Computed values

Within DFT-r2SCAN, lithium at the silicon position in titanium disilicide [Cmcm, orthorhombic] (lowest-energy inequivalent site, rich limits bounded by the elemental phases or spontaneous vacancy formation, competing compounds not considered) (remark: not checked against measurements) is found to have a defect formation energy of dissolved Li, Ti-rich chemical potentials, bulk Li reference of -0.67 eV and a defect formation energy of dissolved Li, Si-rich chemical potentials, bulk Li reference of 0.03 eV.
Within DFT-r2SCAN, O_i in the interfacial region of SiO2 on Si(001) (0.1 Å into the amorphous SiO2 from interface 1, bonded to 2 Si at charge 0) (remark: one site in one model; shallow levels aren't counted) is found to have a most stable charge state over the full Si bandgap of 0.00 e.
the reaction NiCp(NO)* → Ni(NO)* + (Cp)* on Si-terminated NiSi2(111) precovered with 7.8 Cl per nm² (surface cell area 1.15 nm²) was studied in harmonic transition-state theory on RPBE//rev-vdW-DF2 (remark: an adsorbed state may be short-lived; the surface itself rearranges; the layer rearranges into a higher form than its reference, and a lower one may exist; only an estimate, as no saddle converged; may be too fast, as any rise to the separated fragments isn't counted; the reactant is unbound in this method, so this means little), where its log10(kf/s⁻¹) at 200 °C equals -21.9, its log10(kf/s⁻¹) at 300 °C equals -16.4 and its log10(kf/s⁻¹) at 400 °C equals -12.5.
polar Pca2₁ ZrO2 with cation-site fractions of 6.25% Ca and 12.5% Nb (fully relaxed, one Zr26Nb4Ca2O64 SQS, uniform switching through the tetragonal P4_2/nmc structure) was studied in DFT-PBEsol (remark: not checked against measurements), where its energy barrier to polarisation reversal, ΔEb equals 31.9 meV per formula unit, its relative energy of the reversed state (initial state = 0, dopants not redistributed) equals -13.1 meV per formula unit and its switched charge density along c divided by two (Ps) equals 52.8 μC/cm2.
Within r²SCAN molecular dynamics, one impact of a neutral 5 eV H atom on F/Si(100) at a coverage of 13.5 atoms/nm² (starting from the clean p(2×2) buckled-dimer surface) (θ = 0°, aim point 0.1 Å from the topmost Si atom, impact parameters 1.30 Å to F at 0.8 Å above the top and 1.50 Å to F at 0.6 Å above the top, T = 0 K, depth positive below the host's topmost atom and negative above) (remark: one trajectory, not a mean) is found to have a slab kinetic energy at 64.5 fs of 0.23 eV.
Iridium at the silicon position in beta-silicon nitride (charge 0, spin 1/2, about Cs symmetry, nucleus: Si with 4 N at 1.71 to 1.72 Å, 3.14 Å from the atom with the most spin) was studied in r²SCAN on HSE06 geometries (remark: the isotropic part lacks core polarization), where its A_iso(²⁹Si) equals -12.8 MHz and its A_dip(²⁹Si) (A∥ = A_iso + 2A_dip) equals -1.73 MHz.
Within HSE06 ΔSCF on r²SCAN geometries, a Zn atom (with a share of the trapped electrons; neighbours O at 1.94, 2.10 and 2.14 Å; nearest metal Zn at 2.42 Å; 1.59 Å from the defect) at an O vacancy (charge 0; the missing O was bonded to 1 Ga and 2 Zn; nearest metals Zn at 1.6 Å, Zn at 1.6 Å, Ga at 2.4 Å, Zn at 2.7 Å and Zn at 2.8 Å) in amorphous ternary oxide containing gallium and zinc in a mole ratio of 1 to 5 (remark: not checked against measurements; a learned potential made the glass) is found to have a Zn 2p binding energy relative to the average for zinc in the defect-free film of -0.41 eV.
Within r²SCAN+rVV10, the reaction B(CH3)3(g) → B(CH3)2* + CH3* (dissociative adsorption) at two neighbouring top atoms (bare C and bare C) on otherwise H-passivated C(111) diamond surface (0.88 nm² surface cell) (remark: this method missed its lab check on barriers; a spin crossing wasn't calculated; a structure isn't fully relaxed; its electronic state is in doubt) is found to have an ETS relative to separated reactants of 0.02 eV.
An interstitial sulfur atom in zinc-blende gallium phosphide (at the global minimum of its migration energy profile) was studied in DFT-HSE06 (remark: not checked against measurements), where its algebraically smallest eigenvalue of Pij, the elastic dipole tensor, in the 0 charge state (positive if the crystal expands) equals 4.7 eV, its P2 (q = 0), elastic dipole tensor eigenvalue with P1 ≤ P2 ≤ P3 (positive for expansion) equals 6.6 eV and its P1 in the 0 charge state (elastic dipole principal values ordered P1 ≥ P2 ≥ P3, positive for dilatation of the crystal) equals 23.6 eV.
Within LAK on r²SCAN geometries, cubic ZnS (F-43m) with a 1.56% Al fraction on the Zn sublattice (4.0×10²⁰ cm⁻³) (neutral dopants arranged periodically, fixed undoped r2SCAN cell, without spin-orbit interaction) (remark: not checked against measurements) is found to have a Fermi level relative to the conduction band minimum in the rigid-band model of the undoped host with the same number of electrons of 0.680 eV and a DOS(EF) of the pristine host under equivalent rigid-band electron doping of 1.2e+21 per eV per cm³.
Within r²SCAN on r²SCAN+rVV10 geometries, a C atom (bonded to 3 H and Al, and to Ta of the surface) of intact adsorbed AlMe2Cl on clean c-TaN(100) with a distorted structure (θ = 0.65 nm⁻²) (remark: the thin slab distorts; the surface is metastable, as it has a lower form) is found to have a Bader effective charge of carbon in the ground state of -0.76 e, a Bader charge of C with the core hole (hole charge included) of -1.42 e and a change in adsorbate Bader electron population from the ground state to the core-hole state (overestimates electron transfer) of 0.35.
the gas-phase reaction OsO → Os + O was studied in CCSD(T)//PBE0-D3(BJ) (remark: not checked against measurements; spin-orbit coupling is treated only roughly; a ground state's spin is unsure; the program warned about an electronic state), where its DH_298 (bond dissociation enthalpy) equals 478.8 kJ/mol.
Within DD-PBE0 on HSE06 geometries, germanium at the lanthanum position in hexagonal lanthanum oxide (charge -2, spin 1/2, about C1 symmetry, nucleus: La with 7 O at 2.34 to 2.88 Å and 1 Ge at 3.25 Å, 3.25 Å from the atom with the most spin) (remark: this charge is never the stable one) is found to have a spin-up minus spin-down electron count in the atom's Voronoi cell of 0.015 electrons.
Within HSE06 on r²SCAN geometries, an In atom (bonded to 5 O; 3.22 Å from the defect) at an O vacancy holding two H (charge +2; as one H on metal and a hydroxyl; the missing O was bonded to 3 In and 1 Zn; nearest metals In at 2.1 Å, In at 2.1 Å, In at 2.6 Å, Zn at 2.9 Å and In at 3.2 Å) in amorphous ternary oxide containing indium and zinc in a mole ratio of 2 to 1 (remark: such values missed their lab check, which had only other elements; a learned potential made the glass; the sign means little, as η is near 1) is found to have a ¹¹⁵In quadrupolar coupling constant C_Q of 168 MHz.
Within rev-vdW-DF2//r²SCAN+rVV10, the reaction O-H* + Ta(NMe2)5 → O-Ta(NMe2)4* + HNMe2 (first ligand exchange) on hydroxylated monoclinic HfO2(-111) with 2.3×10¹⁴ cm⁻² terminal and 2.3×10¹⁴ cm⁻² bridging OH groups (1.31 nm² surface cell) (remark: r2SCAN+rVV10 missed its lab check on barriers; a barrierless path may exist; the path ends above the lowest product, and the step's own rise may be far lower) is found to have a ΔE‡_overall, largest rise from any state to a subsequent one, desorption step included of 0.74 eV.
Within DFT-r2SCAN, an O atom (bonded to 2 In and 1 Ga; 3.11 Å from the defect) at an O vacancy with one H 2.3 Å away (charge -1; as H on metal; the missing O was bonded to 4 In; the metals nearest to the vacant site are Ga at 1.6 Å, In at 2.2 Å, In at 2.3 Å, In at 2.6 Å and In at 3.7 Å) in amorphous ternary oxide containing indium and gallium in a mole ratio of 3 to 1 (remark: such values missed their lab check; a learned potential made the glass; it may ionize in a larger cell; metals trap two of the electrons, and in HSE06 such forms are almost never as stable as charge +1) is found to have a ¹⁷O quadrupolar coupling constant C_Q of 5.28 MHz and an EFG asymmetry parameter η of 0.31.